r2SCAN run on ZrTaCr (space group Imma) finished: maximum spin moment within an atomic sphere = 2.41 Bohr magnetons, average spin splitting within 1 eV below the valence band maximum = 0.159 eV, avg. spin splitting (CBM to CBM + 1 eV) = 0.14 eV, largest transport spin polarization = 27 %, energy of the lowest competing magnetic order relative to the lowest altermagnetic order = 20 meV per magnetic atom
r2SCAN+rVV10 run on BiGaV2S6 (space group #11) finished: maximum spin moment within an atomic sphere = 1.72 Bohr magnetons
r2SCAN+rVV10 run on CrGeOS (space group Amm2) finished: maximum spin moment within an atomic sphere = 2.23 Bohr magnetons
r2SCAN+U+rVV10 run on Cs3HgMn2Br9 (space group R3m) finished: maximum spin moment within an atomic sphere = 4.55 Bohr magnetons
r2SCAN run on Mn2Pd3Ag (space group P4/mmm) finished: maximum spin moment within an atomic sphere = 4.09 Bohr magnetons
r2SCAN run on CoPd2Ag (space group #123) finished: maximum spin moment within an atomic sphere = 2.30 Bohr magnetons
r2SCAN+U run on MnTi2O5 (space group #15) finished: maximum spin moment within an atomic sphere = 4.18 Bohr magnetons, average spin splitting within 1 eV below the valence band maximum = 0.056 eV, avg. spin splitting (CBM to CBM + 1 eV) = 0.029 eV, energy of the lowest competing magnetic order relative to the lowest altermagnetic order = 1.1 meV per magnetic atom
r2SCAN run on EuPtAs (space group #109) finished: maximum spin moment within an atomic sphere = 6.74 Bohr magnetons, energy of the lowest competing magnetic order relative to the lowest altermagnetic order = -3.1 meV per magnetic atom
r2SCAN run on Ca2NiCoN2 (space group #47) finished: maximum spin moment within an atomic sphere = 1.38 Bohr magnetons
r2SCAN run on SrCo2Si (space group P63/mmc) finished: maximum spin moment within an atomic sphere = 1.72 Bohr magnetons, average spin splitting within 1 eV below the valence band maximum = 0.021 eV, avg. spin splitting (CBM to CBM + 1 eV) = 0.012 eV, largest transport spin polarization = 0.0 %, energy of the lowest competing magnetic order relative to the lowest altermagnetic order = 3.4 meV per magnetic atom
r2SCAN run on YMg3Co (space group P21/m) finished: maximum spin moment within an atomic sphere = 1.27 Bohr magnetons
r2SCAN run on YVPd6 (space group #123) finished: maximum spin moment within an atomic sphere = 1.69 Bohr magnetons
r2SCAN+rVV10 run on NiFe2Te2 (space group #72) finished: maximum spin moment within an atomic sphere = 3.00 Bohr magnetons, energy of the lowest competing magnetic order relative to the lowest altermagnetic order = -99 meV per magnetic atom
r2SCAN+U+rVV10 run on KLiFeCl5 (space group C2/c) finished: maximum spin moment within an atomic sphere = 3.90 Bohr magnetons
r2SCAN run on CaMnZr2N4 (space group #63) finished: maximum spin moment within an atomic sphere = 3.05 Bohr magnetons
r2SCAN run on BaCu2(AsO4)2 (space group #14) finished: maximum spin moment within an atomic sphere = 0.69 Bohr magnetons, energy of the lowest competing magnetic order relative to the lowest altermagnetic order = -5.9 meV per magnetic atom
r2SCAN run on KCrZrS4 (space group Pm) finished: maximum spin moment within an atomic sphere = 2.77 Bohr magnetons
r2SCAN+U run on KCoF4 (space group #63) finished: maximum spin moment within an atomic sphere = 3.08 Bohr magnetons, energy of the lowest competing magnetic order relative to the lowest altermagnetic order = -62 meV per magnetic atom
r2SCAN run on MnPt2Ag (space group P4/mmm) finished: maximum spin moment within an atomic sphere = 3.96 Bohr magnetons
r2SCAN run on Fe2MnSn (space group #107) finished: maximum spin moment within an atomic sphere = 3.73 Bohr magnetons
r2SCAN run on Sc2MnGe2 (space group #127) finished: maximum spin moment within an atomic sphere = 3.73 Bohr magnetons, average spin splitting within 1 eV below the valence band maximum = 0.057 eV, avg. spin splitting (CBM to CBM + 1 eV) = 0.044 eV, largest transport spin polarization = 0.0 %, energy of the lowest competing magnetic order relative to the lowest altermagnetic order = -0.1 meV per magnetic atom
r2SCAN run on Ca3Fe2Ni4 (space group C2/m) finished: maximum spin moment within an atomic sphere = 2.93 Bohr magnetons
r2SCAN run on K3Ag2HgF9 (space group #12) finished: maximum spin moment within an atomic sphere = 0.38 Bohr magnetons
r2SCAN run on Cr3Rh4Ir (space group #139) finished: maximum spin moment within an atomic sphere = 2.84 Bohr magnetons